Within r2SCAN+rVV10, AlGaN₂(100) [wurtzite (11-20)] covered by tetragonal MoO₂(101) is found to have a minimum interfacial distance of 1.77 Å and an interface dipole Δ of -0.442 eV.

Cu2GaAlO4 [P2/m] was studied in DFT (r2SCAN), where its net spin moment equals 0.0 μ_B/atom.

Within r2SCAN+rVV10, GaF₃(01-12) covered by Cu(100) (remark: this method failed a lab check: work of separation) is found to have an ideal work of separation of 0.560 J/m².

Within r2SCAN+rVV10 with HSE06 band edges, a film of KI(110) on RhF₃(10-14) is found to have a valence-band edge of KI above that of RhF₃ of 0.756 eV and a conduction-band edge of KI above that of RhF₃ of 2.26 eV.

TiN(100) covered by V(100), fit 2 was studied in r2SCAN+rVV10, where its ideal work of separation equals 2.71 J/m², its minimum interfacial distance equals 2.03 Å and its interfacial contact potential equals 0.945 eV.

Within r2SCAN+rVV10, SrSnO₃(001) covered by RhSi(110) is found to have a minimum interfacial distance of 1.59 Å and an interface dipole Δ of 0.617 eV.

Within DFT (r2SCAN), Hf₂Ta₄N₃(001) surface [P4₂/mnm] is found to have a work function Φ of 3.0 eV.

Within r2SCAN+rVV10, ZnCN₂(110) covered by CdCl₂(0001) is found to have an ideal work of separation of 0.226 J/m², a minimum interfacial distance of 3.07 Å and an interface dipole Δ of -0.249 eV.

Within r2SCAN+rVV10, P42/mnm RuO2(100) on Fm-3m ThO2(110) is found to have a minimum interfacial distance of 1.92 Å and an interface dipole Δ of 2.37 eV.

Within r2SCAN+rVV10 with HSE06 band edges, a film of hexagonal GaN(10-10) on BiGaO₃(100), fit 2 is found to have a valence-band edge of GaN above that of BiGaO₃ of 0.461 eV and a conduction-band edge of GaN above that of BiGaO₃ of 0.720 eV.

Within DFT (r2SCAN), Y2BiInTa2O12 [P2/c] (partner: Ag(111)) is found to have a work of adhesion Wad on Ag(111) (r2SCAN) of 1.45 J/m², a ratio of work of adhesion to work of cohesion for the interface with Ag(111) (DFT-r2SCAN) of 0.80 and an interface energy γ_int with the (111) face of silver from r²SCAN of 0.26 J/m².

Within r2SCAN+rVV10, GaF₃(11-20) covered by CoAl(100), fit 2 is found to have a minimum interfacial distance of 1.68 Å and an interface dipole Δ of -3.40 eV.

La₂SiO₅(010) covered by NaBr(110) was studied in r2SCAN+rVV10, where its ideal work of separation equals 0.640 J/m², its minimum interfacial distance equals 2.24 Å and its interface dipole Δ equals 0.545 eV.

Within r2SCAN with hybrid band edges, an amorphous BeHfO₃/GaN stack (remark: a learned potential made the glass; this method failed a lab check: barrier for electrons) is found to have a conduction-band edge of BeHfO₃ above that of GaN of 2.22 eV.

ZrC(100) covered by TiN(100) was studied in r2SCAN+rVV10, where its ideal work of separation equals 1.33 J/m², its minimum interfacial distance equals 2.09 Å and its interfacial contact potential equals -1.30 eV.

the SiTe₂(0001)/NaH(100) interface, fit 2 was studied in r2SCAN+rVV10 with HSE06 band edges (remark: this method failed a lab check: a barrier's change between two metals on one substrate), where its Ec − EF at the interface equals 4.44 eV and its EF − Ev at the interface equals 0.453 eV.